Calculated properties

rock salt GaAs by DFT-r2SCAN → bulk modulus 84 GPa; vs lab value: GaAs (F-43m): bulk modulus 74.66 GPa (298 K, isothermal)
V$_{2}$C (P$\bar{3}$m1, no. 164) by PET-OMAD-S (machine-learned potential) → bulk modulus 218 GPa